Simulation summary

compound  symmetry  system  theory  volume [Å³ per atom]
rhombohedral Ge₃Sn₆C  R3m, no. 160  at 6 GPa  GFN1-xTB (tight binding)  23.9
orthorhombic Ge₇C₃  Imm2, no. 44  -  r²SCAN  15.8
Ba4N2HI  R-3m  -  PBE0+SOC  27.8
monoclinic MgZn₂Sb₂  C2/m, no. 12  -  SevenNet-0 (machine-learned potential)  24.5